DFT results

Q: What does DFT-HSE06 give for the Y–Al complex (Y_Hf–Al_Hf) in ferroelectric orthorhombic hafnium dioxide (in its lowest form at each charge) (remark: its two charges lie on unlike sites or axes; not checked against measurements)?
A: The (0/2-) thermodynamic transition level above the valence band edge is 1.48 eV, the pressure derivative of the (0/-2) level position above the valence-band maximum is -6 meV/GPa and the pressure derivative of the (0/-2) level depth below the conduction-band minimum is 15 meV/GPa.

Task: estimate the DD-RSH-CAM result for a substitutional Re impurity at the Zr site in ordered Hf0.5Zr0.5O2 in P-1 (an ordered alloy) (remark: spin-orbit coupling matters here, and is left out; less sure for a partly filled d or f shell).
Answer: (2-/4-) thermodynamic transition level above the valence band edge 5.75 eV and (2-/4-) thermodynamic transition level below the conduction band edge 0.77 eV

Q: What does DD-r2SCAN give for a substitutional Al impurity at the Si site in 3C-carborundum in F-43m (net spin 1 μB at charge 0 and 0 μB at charge -1)?
A: The acceptor ionization energy (0/-) is 0.32 eV and the (0/-) thermodynamic transition level below the conduction band edge is 2.28 eV.
When SiC (3C, F-43m) is measured, the defect level above the valence band is 200 meV (for Al, acceptor, approximate value, Hall effect) and the defect level above the valence band is 260 meV (for Al, acceptor, approximate).

Q: What does HSE06 on r2SCAN geometries give for an extra Rh atom in amorphous GeO2 (mean over cells' lowest sites) (remark: not checked against measurements; a learned potential made the glass)?
A: The (3+/2+) thermodynamic transition level above the valence band edge is 0.88 eV, the (2+/+) thermodynamic transition level above the valence band edge is 2.35 eV, the (+/0) thermodynamic transition level above the valence band edge is 3.45 eV and the acceptor ionization energy (0/-) is 4.61 eV.

Q: What does DD-RSH-CAM give for P on O's site in rhombohedral YOF in R-3m (remark: the host's gap may be too wide; this method missed its lab check)?
A: The (5+/+) thermodynamic transition level above the valence band edge is 4.38 eV and the (5+/+) thermodynamic transition level below the conduction band edge is 4.14 eV.

Q: What does DFT-HSE06 give for the F–Cl complex (F_O–Cl_O) in corundum (aluminium oxide) (in its lowest form at each charge) (remark: the pair may not be bound; its two charges lie on unlike sites or axes; not checked against measurements)?
A: The (2+/0) thermodynamic transition level above the valence band edge is 6.83 eV, the pressure derivative of the (+2/0) level position above the valence-band maximum is 10 meV/GPa and the pressure derivative of the (+2/0) level depth below the conduction-band minimum is 42 meV/GPa.

Q: What does DD-PBE0 on r2SCAN geometries give for an interstitial Sb atom in phosphosilicate glass with P/Si ratio 1/8 (mean over cells' lowest sites) (remark: not checked against measurements; the glass is a bond-switching model)?
A: The (3+/2+) thermodynamic transition level above the valence band edge is 3.32 eV, the (2+/+) thermodynamic transition level above the valence band edge is 4.40 eV, the (+/0) thermodynamic transition level above the valence band edge is 5.67 eV and the acceptor ionization energy (0/-) is 7.02 eV.

Task: estimate the HSEsol result for the Mg–Hf complex (Mg_Al–Hf_Al) in aluminium nitride (AlN) (in its lowest form at each charge) (remark: not checked against measurements).
Answer: acceptor ionization energy (0/-) 5.37 eV, pressure derivative of the (0/-1) level position above the valence-band maximum 12 meV/GPa and pressure derivative of the (0/-1) level depth below the conduction-band minimum 31 meV/GPa

Q: What does HSE06 + a hydrogenic model with r2SCAN's band mass give for a substitutional Er impurity at the Mo site in 3R-molybdenum(IV) sulfide in R3m (remark: the carriers may be the host's own; not checked against measurements; 4f levels left out)?
A: The acceptor ionization energy (0/-) is 0.08 eV and the (0/-) thermodynamic transition level below the conduction band edge is 1.21 eV.

Task: estimate the DFT-r2SCAN result for C on Si's site next to Zr on Si's site in α-quartz SiO2 in P3221 (in its lowest form at each charge) (remark: not checked against measurements).
Answer: (+/0) thermodynamic transition level above the valence band edge 0.45 eV, pressure derivative of the (+1/0) level position above the valence-band maximum -112 meV/GPa and pressure derivative of the (+1/0) level depth below the conduction-band minimum 205 meV/GPa

Q: What does DFT-HSE06 give for a substitutional Ce impurity at the In site in ordered In0.25Al0.75P in P-43m (an ordered alloy) (remark: less sure for a partly filled d or f shell; a charge may not be stable; the host's gap may be too narrow; not checked against measurements)?
A: The (+/0) thermodynamic transition level above the valence band edge is 0.01 eV and the donor ionization energy (+/0) is 2.39 eV.

Q: What does HSE06 on r2SCAN geometries give for lanthanum interstitial in amorphous La2Si2O7 (mean over cells' lowest sites) (remark: not checked against measurements; a learned potential made the glass)?
A: The (3+/+) thermodynamic transition level above the valence band edge is 4.38 eV.

Task: estimate the r2SCAN+rVV10 with HSE06 band edges + a hydrogenic model with r2SCAN's band mass result for a substitutional Zr impurity at the Bi site in rhombohedral bismuth triselenide (remark: spin-orbit coupling matters here, and is left out; less sure for a partly filled d or f shell; this method missed its lab check).
Answer: (+/0) thermodynamic transition level above the valence band edge 0.81 eV and donor ionization energy (+/0) 0.00 eV

Task: estimate the DFT-HSE06 result for interstitial C in cubic scandium(III) oxide in Ia-3 (remark: a lower state may be missing; the host's gap may be too narrow; this method missed its lab check).
Answer: (-/2-) thermodynamic transition level above the valence band edge 4.46 eV and (-/2-) thermodynamic transition level below the conduction band edge 1.25 eV

Task: estimate the r2SCAN+rVV10 with HSE06 band edges result for a substitutional vanadium impurity at the Ga site in ordered Ga0.5Al0.5Sb in P-4m2 (an ordered alloy) (remark: spin-orbit coupling matters here, and is left out; less sure for a partly filled d or f shell; this method missed its lab check).
Answer: acceptor ionization energy (0/-) 0.97 eV and (0/-) thermodynamic transition level below the conduction band edge 0.12 eV